Simulation summary

DFT-r2SCAN gives TaSi (P2$_1$3) an atomic volume of 15.8 Å3/atom.